1. the gas-phase dissociation Hf(OtBu)3⁻ → Hf(OtBu)2 + OtBu⁻: ωB97M-V//ωB97X-D3(BJ) (remark: not checked against measurements) D(0 K) 3.49 eV
2. reaction CF3COOH⁺(g) → CF3(g) + HOCO⁺(g), parent molecule: trifluoroacetic acid: ωB97M-V//ωB97X-D3(BJ) (remark: not checked against measurements) D(0 K) 0.49 eV
3. gas-phase dissociation TaCl3(NMe2)⁻ → TaCl2(NMe2)⁻ + Cl: ωB97M-V//ωB97X-D3(BJ) (remark: not checked against measurements; a ground state's spin is unsure; spin-contaminated) D(0 K) 4.87 eV
4. the gas-phase dissociation HNMe2⁺ → CH2NHMe + H⁺, parent molecule: dimethylamine: ωB97M-V//ωB97X-D3(BJ) (remark: not checked against measurements) D(0 K) 9.13 eV
5. gas-phase dissociation TiCl3(OEt)⁻ → TiCl2(OEt)⁻ + Cl: ωB97M-V//ωB97X-D3(BJ) (remark: not checked against measurements) D(0 K) 4.83 eV
6. gas-phase reaction GeI2⁻ → GeI + I⁻: ωB97M-V//ωB97X-D3(BJ) (remark: not checked against measurements) D(0 K) 1.54 eV
7. CBr3⁺ + H dissociation channel of the isolated, rearranged CHBr3⁺ ion: ωB97M-V//ωB97X-D3(BJ) (remark: not checked against measurements) D(0 K) 1.66 eV
8. gas-phase dissociation Rh(NH2)(OAc)2⁻ (rearranged) → Rh(NH2)(OAc) + OAc⁻: ωB97M-V//ωB97X-D3(BJ) (remark: not checked against measurements) D(0 K) 2.17 eV
9. gas-phase dissociation MoO2(NMe2)⁻ → MoO(NMe2) + O⁻: ωB97M-V//ωB97X-D3(BJ) (remark: not checked against measurements) D(0 K) 6.66 eV
10. cleavage of free CoBr2⁺ into CoBr and Br with the charge retained on the Br fragment: ωB97M-V//ωB97X-D3(BJ) (remark: not checked against measurements; a ground state's spin is unsure) D(0 K) 4.70 eV
11. gas-phase reaction HfHCl⁻ → HfH + Cl⁻: ωB97M-V//ωB97X-D3(BJ) (remark: not checked against measurements) D(0 K) 2.55 eV
12. gas-phase dissociation InMe3(NH3)⁺ → InMe3⁺ + NH3: ωB97M-V//ωB97X-D3(BJ) (remark: not checked against measurements) D(0 K) 1.21 eV
13. the gas-phase dissociation SnF4(OMe2)⁻ (in loosely held pieces) → SnF4⁻ + Me2O: ωB97M-V//ωB97X-D3(BJ) (remark: not checked against measurements) D(0 K) 0.27 eV
14. gas-phase dissociation ZrMe⁺ → Zr + CH3⁺: ωB97M-V//ωB97X-D3(BJ) (remark: not checked against measurements; an atom's spin-orbit lowering may be too small) D(0 K) 6.14 eV
15. the gas-phase dissociation SiH(NEt2)⁻ → SiH⁻ + NEt2: ωB97M-V//ωB97X-D3(BJ) (remark: not checked against measurements; more diffuse functions might bind the anion more) D(0 K) 2.92 eV
16. the gas-phase dissociation CoOI⁺ (rearranged) → CoI + O⁺: ωB97M-V//ωB97X-D3(BJ) (remark: not checked against measurements; unsure, as CCSD(T) disagrees) D(0 K) 8.33 eV